glassy ZrO2, reaction Zr-O + H2 → Zr-H + H-O of one molecule with one Zr-O bond, pre-reactive complex, one site selected for low ETS: d(Zr–O) = 2.07 Å, CN(attacked Zr) = 6 O, CN(leaving O) = 3 Zr, angles to the bond 126° and 129° | r2SCAN+rVV10 (remark: a learned potential made the glass; other bonds change too) | distance between the attacked Zr and the leaving O: 2.11 angstrom | distance of the molecule's attacking hydrogen atom from the attacked zirconium atom: 2.39 angstrom | r(attacking H···transferred H): 0.77 angstrom | O(leaving)–H(transferred) distance: 1.90 angstrom